Crystal & Symmetry & Theory & E$_{f}$ [eV per atom] \\
\hline
vacancy-ordered double perovskite Rb2SnBr6 & Fm-3m & r²SCAN+D3(BJ)-ATM & -1.59 \\